antiperovskite Li3SeH by hybrid DFT (HSE06) -> cell volume per atom 12.0 A^3/atom
rhombohedral AuAgCu2In (#160) by OFR2 -> calculated E_gap 0.00 eV
tetragonal Co6SnTeSe (#107), ferromagnetically ordered by hybrid DFT (HSE06) -> D(E) averaged from about 0.4 eV below to about 0.4 eV above EF 0.185 states/eV per atom, spin polarisation near the Fermi level 5.18 %, maximum local spin moment 1.872 μ_B
tetragonal HfFeBC (#129) by DFT-PBEsol (remark: not the ground state) -> net spin moment 0.30 μ_B/atom
orthorhombic VFeIrNi (#47), (001) in-plane biaxial strain of +1%, no out-of-plane cell relaxation by DFT (LDA) (remark: doubtful) -> net spin moment 0.40 μ_B/atom
trigonal Hf2VS5Te (#156) by rVV10 -> cell volume per atom 22.4 A^3/atom
rhombohedral K2O (#166) by r²SCAN+D3(BJ) (remark: doubtful) -> mh* (harmonic average over directions) 4.970 m₀
monoclinic Ga4Al2N5Sb (#8) by TASK (remark: doubtful) -> D(E) averaged from about 0.4 eV below to about 0.4 eV above EF 0.150 states/eV per atom